First-principles data

Within DFT-LDA, half-Heusler TiRhBi (remark: without LO-TO splitting) is found to have a highest-frequency Γ mode without LO–TO splitting of 216 cm-1. Within r2SCAN+D3(BJ)-ATM, ordered Al0.75Ga0.25P0.75As0.25 in Pmm2 (remark: without LO-TO splitting) is found to have a highest-frequency Γ mode without LO–TO splitting of 452 cm-1.